- thin melt-quenched TaN film on fcc Cu(100), layer atom density 45 per nm², sample mean (N = 2), simulation cell area 102 Å²: DFT-r2SCAN (remark: a learned potential made the layer) mean Cu-N bond length between added atoms and substrate 2.04 Å, mean Cu-Ta bond length between added atoms and substrate 2.88 Å